{"compound": "reaction C6H6* → CHCHCHCHCHCH* on Rh(111)", "method": "harmonic transition-state theory on optB88-vdW//rev-vdW-DF2", "remark": "the same calculation in rev-vdW-DF2 missed its lab check on barriers", "log₁₀ of the forward rate constant k_f (s⁻¹) at 200 °C": -2.1, "log₁₀ of the forward rate constant k_f (s⁻¹) at 300 °C": 0.6, "log₁₀ of the forward rate constant k_f (s⁻¹) at 400 °C": 2.5, "log10 of the reverse rate constant in s⁻¹ at 300 °C": 7.8, "log10 γ at 300 °C, γ = reaction probability per gas-surface collision": 0.0}
{"compound": "the reaction AlH2Cl* → AlHCl* + H* on Ir(111)", "method": "harmonic transition-state theory on RPBE//rev-vdW-DF2", "remark": "a bond is so stretched that an adsorbate may be little more than its pieces", "log₁₀ of the forward rate constant k_f (s⁻¹) at 200 °C": 12.0, "log₁₀ of the forward rate constant k_f (s⁻¹) at 300 °C": 12.2, "log₁₀ of the forward rate constant k_f (s⁻¹) at 400 °C": 12.4, "log10 of the reverse rate coefficient in s⁻¹ per surface site at 300 °C, for unit coverages of the reacting species": 12.5}
{"compound": "the reaction Ti(CH3CH(CH2)CH3)(N(CH3)2)2Cl* + H* → Ti(N(CH3)2)2Cl* + CH3CH(CH3)CH3* on Al-terminated Al3Ti(110)", "method": "harmonic transition-state theory on optB88-vdW//rev-vdW-DF2", "remark": "the same calculation in rev-vdW-DF2 missed its lab check on barriers", "log10 of the site-normalized forward rate constant in s⁻¹ at unit coverages, 200 °C": 9.2, "log10 of the site-normalized forward rate constant in s⁻¹ at unit coverages, 300 °C": 10.0, "log10 of the site-normalized forward rate constant in s⁻¹ at unit coverages, 400 °C": 10.5, "log10 of the reverse rate coefficient in s⁻¹ per surface site at 300 °C, for unit coverages of the reacting species": -1.5}
{"compound": "the reaction RuOF* → RuF* + O* on Ru(0001) precovered with 5.9 N per nm²", "system": "1.02 nm² cell", "method": "harmonic transition-state theory on optB88-vdW//rev-vdW-DF2", "remark": "the same calculation in rev-vdW-DF2 missed its lab check on clean surfaces' barriers", "log₁₀ of the forward rate constant k_f (s⁻¹) at 200 °C": 10.6, "log₁₀ of the forward rate constant k_f (s⁻¹) at 300 °C": 10.8, "log₁₀ of the forward rate constant k_f (s⁻¹) at 400 °C": 11.1, "log10 of the reverse rate coefficient in s⁻¹ per surface site at 300 °C, for unit coverages of the reacting species": 7.4}
{"compound": "reaction Si3H8* → SiH3SiH2* + SiH3* on Si-terminated IrSi(011) (axes b < a < c)", "method": "harmonic transition-state theory on optB88-vdW//rev-vdW-DF2", "remark": "the same calculation in rev-vdW-DF2 missed its lab check on barriers; it probably has a faster way to split; only an estimate, as no saddle converged", "log₁₀ of the forward rate constant k_f (s⁻¹) at 200 °C": 8.6, "log₁₀ of the forward rate constant k_f (s⁻¹) at 300 °C": 9.1, "log₁₀ of the forward rate constant k_f (s⁻¹) at 400 °C": 9.4, "log10 γ at 300 °C, γ = reaction probability per gas-surface collision": -2.4}
{"compound": "the reaction Mo((CH3)3CN)2(N(CH3)2)(NH3)* → Mo((CH3)3CN)2(N(CH3)2)(NH2)* + H* on Mo/N-terminated β-Mo2N(001)", "method": "harmonic transition-state theory on rev-vdW-DF2", "remark": "this method missed its lab check on barriers; the program warned about an electronic state; only an estimate, as no saddle converged", "log₁₀ of the forward rate constant k_f (s⁻¹) at 200 °C": 8.3, "log₁₀ of the forward rate constant k_f (s⁻¹) at 300 °C": 9.0, "log₁₀ of the forward rate constant k_f (s⁻¹) at 400 °C": 9.5, "log10 of the reverse rate coefficient in s⁻¹ per surface site at 300 °C, for unit coverages of the reacting species": -4.6}
{"compound": "reaction Ti(CH3CH(CH3)O)3(NH)* + H* → Ti(CH3CH(CH3)O)2(NH)* + CH3CH(CH3)OH* on N/Ti-terminated TiN(100)", "method": "harmonic transition-state theory on r2SCAN+rVV10//rev-vdW-DF2", "remark": "the same calculation in rev-vdW-DF2 missed its lab check on barriers; the saddle is only one stage's, and another may be higher; DFT didn't follow the whole path", "log10 of the site-normalized forward rate constant in s⁻¹ at unit coverages, 200 °C": -5.8, "log10 of the site-normalized forward rate constant in s⁻¹ at unit coverages, 300 °C": -2.4, "log10 of the site-normalized forward rate constant in s⁻¹ at unit coverages, 400 °C": -0.1, "log10 of the reverse rate coefficient in s⁻¹ per surface site at 300 °C, for unit coverages of the reacting species": 10.3}
{"compound": "SiIN(C(CH3)(NCH3))(CH3)* → Me-amd* + SiI* on the Co/Si-terminated CoSi(100) surface", "system": "Me-amd: N,N'-dimethylacetamidinate", "method": "harmonic transition-state theory on optB88-vdW//rev-vdW-DF2", "remark": "the same calculation in rev-vdW-DF2 missed its lab check on barriers; an adsorbate has partly split; close to its periodic image, so may depend on the cell's size", "log₁₀ of the forward rate constant k_f (s⁻¹) at 200 °C": 11.6, "log₁₀ of the forward rate constant k_f (s⁻¹) at 300 °C": 11.7, "log₁₀ of the forward rate constant k_f (s⁻¹) at 400 °C": 11.8}
{"compound": "the reaction CHCHCHCHC* → CHCCHCHC* + H* on Al-terminated γ-TiAl(110)", "method": "harmonic transition-state theory on RPBE//rev-vdW-DF2", "remark": "the surface itself rearranges", "log₁₀ of the forward rate constant k_f (s⁻¹) at 200 °C": -3.1, "log₁₀ of the forward rate constant k_f (s⁻¹) at 300 °C": -0.3, "log₁₀ of the forward rate constant k_f (s⁻¹) at 400 °C": 1.6, "log10 of the reverse rate coefficient in s⁻¹ per surface site at 300 °C, for unit coverages of the reacting species": -0.9}
{"compound": "the reaction Al(C2H5)Cl2* → Al(C2H5)Cl* + Cl* on Al/Rh-terminated RhAl(110)", "method": "harmonic transition-state theory on r2SCAN+rVV10//rev-vdW-DF2", "remark": "the same calculation in rev-vdW-DF2 missed its lab check on barriers", "log₁₀ of the forward rate constant k_f (s⁻¹) at 200 °C": 11.2, "log₁₀ of the forward rate constant k_f (s⁻¹) at 300 °C": 11.5, "log₁₀ of the forward rate constant k_f (s⁻¹) at 400 °C": 11.6, "log10 of the reverse rate coefficient in s⁻¹ per surface site at 300 °C, for unit coverages of the reacting species": 11.2, "log10 γ at 300 °C, γ = reaction probability per gas-surface collision": 0.0}
{"compound": "reaction Mo(Cp)* + O* → Mo(cyclo[CCHCHCHCH])* + OH* on Mo(111)", "method": "harmonic transition-state theory on RPBE//rev-vdW-DF2", "log10 of the site-normalized forward rate constant in s⁻¹ at unit coverages, 200 °C": -0.3, "log10 of the site-normalized forward rate constant in s⁻¹ at unit coverages, 300 °C": 2.0, "log10 of the site-normalized forward rate constant in s⁻¹ at unit coverages, 400 °C": 3.5, "log10 of the reverse rate coefficient in s⁻¹ per surface site at 300 °C, for unit coverages of the reacting species": 10.9}
{"compound": "the reaction WCl6* → WCl5* + Cl* on W(110)", "method": "harmonic transition-state theory on r2SCAN+rVV10//rev-vdW-DF2", "remark": "the same calculation in rev-vdW-DF2 missed its lab check on barriers; it probably has a faster way to split", "log₁₀ of the forward rate constant k_f (s⁻¹) at 200 °C": 11.4, "log₁₀ of the forward rate constant k_f (s⁻¹) at 300 °C": 11.7, "log₁₀ of the forward rate constant k_f (s⁻¹) at 400 °C": 11.8, "log10 of the reverse rate coefficient in s⁻¹ per surface site at 300 °C, for unit coverages of the reacting species": -23.5, "log10 γ at 300 °C, γ = reaction probability per gas-surface collision": 0.0}
{"compound": "bond scission step SiH2N(C(CH3)(NCH3))(CH3)* → SiHN(C(CH3)(NCH3))(CH3)* + H* on the Si termination of NiSi2(111)", "method": "harmonic transition-state theory on RPBE//rev-vdW-DF2", "log₁₀ of the forward rate constant k_f (s⁻¹) at 200 °C": 7.2, "log₁₀ of the forward rate constant k_f (s⁻¹) at 300 °C": 8.1, "log₁₀ of the forward rate constant k_f (s⁻¹) at 400 °C": 8.8, "log10 of the reverse rate coefficient in s⁻¹ per surface site at 300 °C, for unit coverages of the reacting species": 8.1}
{"compound": "the reaction AlH2(CH3)* → AlH(CH3)* + H* on Al/Sc-terminated Al3Sc(111)", "method": "harmonic transition-state theory on RPBE//rev-vdW-DF2", "log₁₀ of the forward rate constant k_f (s⁻¹) at 200 °C": 13.0, "log₁₀ of the forward rate constant k_f (s⁻¹) at 300 °C": 13.1, "log₁₀ of the forward rate constant k_f (s⁻¹) at 400 °C": 13.1, "log10 of the reverse rate coefficient in s⁻¹ per surface site at 300 °C, for unit coverages of the reacting species": 10.1, "log10 γ at 300 °C, γ = reaction probability per gas-surface collision": 0.0}
{"compound": "the reaction CH2CO* + O* → CHCO* + OH* on Co(0001)", "method": "harmonic transition-state theory on optB88-vdW//rev-vdW-DF2", "remark": "the same calculation in rev-vdW-DF2 missed its lab check on barriers", "log10 of the site-normalized forward rate constant in s⁻¹ at unit coverages, 200 °C": 2.8, "log10 of the site-normalized forward rate constant in s⁻¹ at unit coverages, 300 °C": 4.6, "log10 of the site-normalized forward rate constant in s⁻¹ at unit coverages, 400 °C": 5.9, "log10 of the reverse rate coefficient in s⁻¹ per surface site at 300 °C, for unit coverages of the reacting species": 2.9}
{"compound": "*HN(CH3)2 → *N(CH3)2 + *H on Mo5Si3(110) (Si-terminated)", "method": "harmonic transition-state theory on r2SCAN+rVV10//rev-vdW-DF2", "remark": "the same calculation in rev-vdW-DF2 missed its lab check on barriers", "log₁₀ of the forward rate constant k_f (s⁻¹) at 200 °C": 6.1, "log₁₀ of the forward rate constant k_f (s⁻¹) at 300 °C": 7.3, "log₁₀ of the forward rate constant k_f (s⁻¹) at 400 °C": 8.3, "log10 of the reverse rate coefficient in s⁻¹ per surface site at 300 °C, for unit coverages of the reacting species": -0.3, "log10 γ at 300 °C, γ = reaction probability per gas-surface collision": -0.5}
{"compound": "CCHCHCO(ads) → CHCHC(ads) + CO(ads) on Ni(111)", "method": "harmonic transition-state theory on rev-vdW-DF2", "remark": "this method missed its lab check on barriers", "log₁₀ of the forward rate constant k_f (s⁻¹) at 200 °C": 8.0, "log₁₀ of the forward rate constant k_f (s⁻¹) at 300 °C": 8.9, "log₁₀ of the forward rate constant k_f (s⁻¹) at 400 °C": 9.5, "log10 of the reverse rate coefficient in s⁻¹ per surface site at 300 °C, for unit coverages of the reacting species": 2.3}
{"compound": "hydrogen transfer from adsorbed HCN to the Si-terminated (10-11) surface of hexagonal MoSi2 to form adsorbed CN", "method": "harmonic transition-state theory on r2SCAN+rVV10//rev-vdW-DF2", "remark": "the same calculation in rev-vdW-DF2 missed its lab check on barriers; the surface itself rearranges; no saddle, as the path falls straight to the products", "log₁₀ of the forward rate constant k_f (s⁻¹) at 200 °C": 2.1, "log₁₀ of the forward rate constant k_f (s⁻¹) at 300 °C": 4.4, "log₁₀ of the forward rate constant k_f (s⁻¹) at 400 °C": 6.0, "log10 of the reverse rate coefficient in s⁻¹ per surface site at 300 °C, for unit coverages of the reacting species": 5.0, "log10 γ at 300 °C, γ = reaction probability per gas-surface collision": 0.0}
{"compound": "loss of one H atom from adsorbed CHCHCHCH to the surface, forming CHCHCHC* and H*, on Si-terminated TiSi2 (C54) (111)", "method": "harmonic transition-state theory on rev-vdW-DF2", "remark": "this method missed its lab check on barriers", "log₁₀ of the forward rate constant k_f (s⁻¹) at 200 °C": 4.1, "log₁₀ of the forward rate constant k_f (s⁻¹) at 300 °C": 5.7, "log₁₀ of the forward rate constant k_f (s⁻¹) at 400 °C": 6.8}
{"compound": "the reaction NH* → H* + N* on Hf/N-terminated HfN(100)", "method": "harmonic transition-state theory on RPBE//rev-vdW-DF2", "remark": "the program warned about an electronic state", "log₁₀ of the forward rate constant k_f (s⁻¹) at 200 °C": -10.6, "log₁₀ of the forward rate constant k_f (s⁻¹) at 300 °C": -6.6, "log₁₀ of the forward rate constant k_f (s⁻¹) at 400 °C": -3.7, "log10 of the reverse rate coefficient in s⁻¹ per surface site at 300 °C, for unit coverages of the reacting species": 2.2}
{"compound": "CH3CH(CH3)NC(CH3)NC(CH3)2O(a) → CH3CH(CH3)NC(CH3)NC(CH3)CH3(a) + O(a) on the Cu(111) facet", "method": "harmonic transition-state theory on RPBE//rev-vdW-DF2", "log₁₀ of the forward rate constant k_f (s⁻¹) at 200 °C": 4.0, "log₁₀ of the forward rate constant k_f (s⁻¹) at 300 °C": 5.7, "log₁₀ of the forward rate constant k_f (s⁻¹) at 400 °C": 6.9, "log10 of the reverse rate coefficient in s⁻¹ per surface site at 300 °C, for unit coverages of the reacting species": 13.1}
{"compound": "surface reaction NH3* + Br* → NH2* + HBr* on the Al-terminated Al3Ta(110) surface", "method": "harmonic transition-state theory on rev-vdW-DF2", "remark": "this method missed its lab check on barriers; a lower minimum lies just before the saddle", "log10 of the site-normalized forward rate constant in s⁻¹ at unit coverages, 200 °C": -1.6, "log10 of the site-normalized forward rate constant in s⁻¹ at unit coverages, 300 °C": 0.7, "log10 of the site-normalized forward rate constant in s⁻¹ at unit coverages, 400 °C": 2.4}
{"compound": "fragmentation of adsorbed Ru(C2H5)Cl3 into RuCl3 and C2H5 adspecies on Al-terminated RuAl(100)", "method": "harmonic transition-state theory on RPBE//rev-vdW-DF2", "log₁₀ of the forward rate constant k_f (s⁻¹) at 200 °C": 0.8, "log₁₀ of the forward rate constant k_f (s⁻¹) at 300 °C": 3.1, "log₁₀ of the forward rate constant k_f (s⁻¹) at 400 °C": 4.7}
{"compound": "reaction cyclo[CCHCHCHCH]* → CHCHCHCHC* on Al/Ni-terminated NiAl(110)", "method": "harmonic transition-state theory on rev-vdW-DF2", "remark": "this method missed its lab check on barriers", "log₁₀ of the forward rate constant k_f (s⁻¹) at 200 °C": 1.0, "log₁₀ of the forward rate constant k_f (s⁻¹) at 300 °C": 3.1, "log₁₀ of the forward rate constant k_f (s⁻¹) at 400 °C": 4.6, "log10 of the reverse rate constant in s⁻¹ at 300 °C": 4.8}
{"compound": "*SiHI2 → *SiHI + *I on NbSi2(10-12) (Si-terminated)", "method": "harmonic transition-state theory on RPBE//rev-vdW-DF2", "remark": "no saddle, as the path falls straight to the products", "log₁₀ of the forward rate constant k_f (s⁻¹) at 200 °C": 12.3, "log₁₀ of the forward rate constant k_f (s⁻¹) at 300 °C": 12.3, "log₁₀ of the forward rate constant k_f (s⁻¹) at 400 °C": 12.2, "log10 of the reverse rate coefficient in s⁻¹ per surface site at 300 °C, for unit coverages of the reacting species": 5.5}
{"compound": "reaction Ti(cyclo[CCHCHCHCH])(N(CH3)2)3* → Ti(N(CH3)2)3* + cyclo[CCHCHCHCH]* on Si-terminated TiSi(210) (axes b < c < a)", "method": "harmonic transition-state theory on RPBE//rev-vdW-DF2", "log₁₀ of the forward rate constant k_f (s⁻¹) at 200 °C": 2.8, "log₁₀ of the forward rate constant k_f (s⁻¹) at 300 °C": 4.4, "log₁₀ of the forward rate constant k_f (s⁻¹) at 400 °C": 5.5, "log10 of the reverse rate coefficient in s⁻¹ per surface site at 300 °C, for unit coverages of the reacting species": 0.8}
{"compound": "PH* dissociation to H* and P* on the Si-terminated CoSi2(111) surface", "method": "harmonic transition-state theory on RPBE//rev-vdW-DF2", "log₁₀ of the forward rate constant k_f (s⁻¹) at 200 °C": 7.0, "log₁₀ of the forward rate constant k_f (s⁻¹) at 300 °C": 8.1, "log₁₀ of the forward rate constant k_f (s⁻¹) at 400 °C": 8.9, "log10 of the reverse rate coefficient in s⁻¹ per surface site at 300 °C, for unit coverages of the reacting species": 7.2}